{"compound": "AlRu₃Ni₄", "space_group": "Pmmm", "system": "(001) in-plane biaxial strain of -1.5%", "method": "DFT (r2SCAN)", "calculated band-gap energy [eV]": 0.00}
{"compound": "antifluorite magnesium germanide", "system": "(111) in-plane biaxial strain of -1%", "method": "SevenNet-l3i5+D3(BJ) (machine-learned potential)", "average volume per atom [A^3/atom]": 21.0}
{"compound": "HfV2SnS8", "space_group": "P2/m", "system": "on the lattice of TiV2SnS8", "method": "BEEF-vdW", "remark": "doubtful: it relaxed to a cell whose proportions differ from the given one's by over 8%", "magnetization M [μB/atom]": 0.15}
{"compound": "CrHfZr₄N₆", "space_group": "C2/m", "method": "DFT (PBEsol)", "magnetization M [μB/atom]": 0.12}
{"compound": "Ba2Mg2PBiO", "space_group": "Cm", "method": "SG4", "remark": "doubtful", "hole effective mass mh* harmonically averaged over directions [m₀]": 0.296}
{"compound": "MAX-phase GaV₂C", "system": "(0001) in-plane biaxial strain of -1%", "method": "HSE12", "DOS near EF (about ±0.2 eV) [states/eV per atom]": 0.369, "ΔE vs. the undeformed cell [meV atom⁻¹]": 2.938, "average in-plane stress (tensile positive) [GPa]": -3.987}
{"compound": "CdPbSTe", "space_group": "R3m", "system": "at a pressure of 0.5 GPa", "method": "TASK", "calculated band-gap energy [eV]": 0.80}
{"compound": "MgIr2Ga2", "space_group": "P4/mbm", "system": "at 1.5 GPa", "method": "DFT (r2SCAN)", "calculated band-gap energy [eV]": 0.00}
{"compound": "Ga₄AgPd₃Ca₂", "space_group": "P-4m2", "system": "(001) in-plane biaxial strain of +0.5%", "method": "DFT (r2SCAN)", "DOS near EF (about ±0.2 eV) [states/eV per atom]": 0.514, "average in-plane stress (tensile positive) [GPa]": 0.227}
{"compound": "VHgS₂", "space_group": "Pmc2₁", "system": "treated as non-magnetic", "method": "optB86b-vdW", "remark": "doubtful: it includes the strain energy of another functional's geometry", "total energy referenced to the ferromagnetically initialised calculation [meV per V atom]": -6.97}
{"compound": "Cr₃Nb₃Ge₂", "space_group": "R32", "system": "in the unit cell of V₃Cr₃Ge₂", "method": "DFT (r2SCAN)", "DOS near EF (about ±0.2 eV) [states/eV per atom]": 0.411}
{"compound": "FeY₂C₂", "space_group": "C2/m", "method": "DFT (r2SCAN)", "magnetization M [μB/atom]": 0.23}
{"compound": "BiCdSeS", "space_group": "R3m", "method": "WC", "remark": "doubtful", "mean Fermi speed [10⁵ m/s]": 6.119}
{"compound": "NbMoCN", "space_group": "C2/m", "method": "MACE-MPA-0 (machine-learned potential)", "bulk modulus K [GPa]": 239}
{"compound": "ZnCd₂SSe₂", "space_group": "Cmc2₁", "system": "uniaxial [100] strain of -1.2%", "method": "vdW-DF-cx", "electron effective mass m* [m₀]": 0.10}
{"compound": "HgCdBeTe₃", "space_group": "Cm", "method": "DFT (PBEsol)", "remark": "without LO-TO splitting", "ω_max(Γ) [cm⁻¹]": 446}
{"compound": "V₅MgO₁₂", "space_group": "C2", "system": "uniaxial [100] strain of +1%", "method": "hybrid DFT (HSE06)", "calculated band-gap energy [eV]": 1.26}
{"compound": "AlGa₂As₃", "space_group": "I-4m2", "system": "(001) in-plane biaxial strain of +2.4%", "method": "DFT-LDA", "remark": "without LO-TO splitting", "ω_max(Γ) [cm⁻¹]": 367}
{"compound": "In3Al2PSb4", "space_group": "C2", "system": "+1.5% biaxial strain in the (001) plane", "method": "DFT (r2SCAN)", "hole effective mass mh* harmonically averaged over directions [m₀]": 0.112, "ΔE vs. the undeformed cell [meV atom⁻¹]": 3.951, "average in-plane stress (tensile positive) [GPa]": 1.367}
{"compound": "Nb₃B₄", "space_group": "Immm", "system": "+2.4% (010) biaxial strain, out-of-plane dimension fixed", "method": "DFT (r2SCAN)", "DOS near EF (about ±0.2 eV) [states/eV per atom]": 0.288, "ΔE vs. the undeformed cell [meV atom⁻¹]": 24.50, "average in-plane stress (tensile positive) [GPa]": 15.02}
{"compound": "Ba6Au3Sb2As", "space_group": "C2/c", "method": "PET-OMat-S (machine-learned potential)", "VRH shear modulus G [GPa]": 14.90, "Young's modulus E in the Hill approximation [GPa]": 38.60, "maximum zone-centre vibrational frequency of the computational cell [cm⁻¹]": 106.1, "energy relative to the ordered Immm structure [meV atom⁻¹]": 0.070, "polycrystalline Poisson's ratio ν (Hill average)": 0.295, "longitudinal wave speed cL in a polycrystal [km s⁻¹]": 2.735}
{"compound": "TaLaMg₂O₆", "space_group": "R3", "method": "DFT (r2SCAN)", "remark": "doubtful", "electron effective mass m* [m₀]": 2.38}
{"compound": "ordered GaP₀.₅Sb₀.₅", "space_group": "P3m1", "method": "DFT (PBEsol)", "calculated band-gap energy [eV]": 0.00}
{"compound": "Pt₃ZrS₈", "space_group": "P-3m1", "method": "v2-sregTM", "remark": "doubtful: the gap is so narrow that the bands may be inverted", "electron effective mass m* [m₀]": 0.64}